Calculated properties

Task: estimate the HISS + transition-state theory with r2SCAN prefactors result for interstitial H in amorphous InGaZnO4 of low density (4.75 g/cm³) (168-atom sample no. 1) (remark: a learned potential made the glass; the activation energy is too high, to judge by measurements).
Answer: E$_{a}$(D) of the defect (q = +1, 100–400 °C) 1.06 eV and log10 of the pre-exponential factor of the diffusion coefficient in cm²/s, q = +1, from 100 to 400 °C -2.1